Computed values

formula  space group  system  method  remark  result
Mo4Ta5 (100) surface  I4/mmm, no. 139  9.6 Å film  r2SCAN+SOC  -  density of states N(E) averaged over approximately E_F ± 0.2 eV 0.900 states/eV per atom
Cu4Pt  I4/m, no. 87  -  r2SCAN  -  density of states N(E) averaged over approximately E_F ± 0.2 eV 0.312 states/eV per atom
Al3PdNb2 (10-10) surface  P63/mmc, no. 194  9.0 Å film  PBEsol  -  density of states N(E) averaged over approximately E_F ± 0.2 eV 0.709 states/eV per atom
MnSbTe  P3m1, no. 156  ultrathin sheet, 3 layers  rVV10  -  density of states N(E) averaged over approximately E_F ± 0.2 eV 0.547 states/eV per atom; spin polarization near the Fermi level 0.08 %; maximum local spin moment 3.051 μB
Sr2Pt2In  C2/c  (010) surface, 11.9 Å film  vdW-DF2  -  density of states N(E) averaged over approximately E_F ± 0.2 eV 0.416 states/eV per atom
W6Ta  R-3, no. 148  -  PBEsol  -  density of states N(E) averaged over approximately E_F ± 0.2 eV 0.368 states/eV per atom
InTi (001) surface  Pmma, no. 51  10.2 Å film  r2SCAN  -  density of states N(E) averaged over approximately E_F ± 0.2 eV 1.387 states/eV per atom
Y2BaS3  P-3m1, no. 164  -  r2SCAN  -  density of states N(E) averaged over approximately E_F ± 0.2 eV 0.374 states/eV per atom
CuMgCa (10-10) surface  P-62m, no. 189  6.5 Å film  r2SCAN+D3(BJ)-ATM  -  density of states N(E) averaged over approximately E_F ± 0.2 eV 0.579 states/eV per atom
SnTi2N  -  (11-20)-oriented slab, about 8 Å thick (on the ordered crystal's own axes), with Si for the outermost Sn  vdW-DF-cx  -  density of states N(E) averaged over approximately E_F ± 0.2 eV 0.613 states/eV per atom; spin polarization near the Fermi level -1.93 %; maximum local spin moment 0.083 μB
Ga2Zn5La (100) surface  Immm, no. 71  10.1 Å film  HSE12s  doubtful  density of states N(E) averaged over approximately E_F ± 0.2 eV 0.340 states/eV per atom
Al2Cu  P21/m  (010) surface, 9.7 Å film  LDA  doubtful  density of states N(E) averaged over approximately E_F ± 0.2 eV 0.300 states/eV per atom
GaCoFe (100) surface  I4mm, no. 107  7.1 Å film  BEEF-vdW  -  density of states N(E) averaged over approximately E_F ± 0.2 eV 0.928 states/eV per atom; spin polarization near the Fermi level -59.90 %; maximum local spin moment 2.720 μB
YRhBi2  C2/m  -  PBEsol  -  density of states N(E) averaged over approximately E_F ± 0.2 eV 0.716 states/eV per atom; isotropic shear modulus μ (Hill approximation) 20.85 GPa; VRH-averaged elastic modulus E 57.15 GPa; ν_H 0.370; speed of sound (longitudinal, polycrystalline) 3.098 km/s; transverse wave speed c_T in a polycrystalline solid 1.406 km/s
Ag5HfMg4  P4/mmm, no. 123  -  mBEEF  -  density of states N(E) averaged over approximately E_F ± 0.2 eV 0.439 states/eV per atom
MgY6Ru5  Immm  (001) surface, 21.6 Å film  mBEEF  -  density of states N(E) averaged over approximately E_F ± 0.2 eV 0.707 states/eV per atom
V2ZrB2  I4/mmm, no. 139  -  mBEEF  -  density of states N(E) averaged over approximately E_F ± 0.2 eV 0.467 states/eV per atom
Ir3Mn (111) surface  Pm-3m, no. 221  6.5 Å film  PBEsol  -  density of states N(E) averaged over approximately E_F ± 0.2 eV 1.277 states/eV per atom; spin polarization near the Fermi level 21.40 %; maximum local spin moment 3.018 μB
AlCu4 (101) surface  I4/m, no. 87  9.2 Å film  PBEsol  -  density of states N(E) averaged over approximately E_F ± 0.2 eV 0.307 states/eV per atom
CuPtCo (110) surface  P4mm, no. 99  5.7 Å film  PBEsol  -  density of states N(E) averaged over approximately E_F ± 0.2 eV 0.966 states/eV per atom; spin polarization near the Fermi level -40.66 %; maximum local spin moment 1.972 μB
CoTeS  P3m1, no. 156  -  r2SCAN+rVV10  -  density of states N(E) averaged over approximately E_F ± 0.2 eV 0.465 states/eV per atom; Fermi velocity averaged over the Fermi surface 5.251 10⁵ m/s
Ag3Y3Si2Ge  P-62m, no. 189  -  MS-PBEl  -  density of states N(E) averaged over approximately E_F ± 0.2 eV 0.154 states/eV per atom
ScCo6Ge6  P6/mmm  (10-11) surface, 11.3 Å film  r2SCAN  -  density of states N(E) averaged over approximately E_F ± 0.2 eV 0.614 states/eV per atom
fcc ruthenium monohydride (110) surface  -  11.2 Å film  LDA  -  density of states N(E) averaged over approximately E_F ± 0.2 eV 0.717 states/eV per atom